Computed values

Compound	Symmetry	Functional	Calculated smallest valence-to-conduction band separation at the same k-point [eV]	Calculated SOC-corrected band gap [eV]	Calculated direct gap Eg,dir with spin-orbit coupling included [eV]
Ru1 Se1 Te1	P2_13	HSE06	1.36	1.12	1.31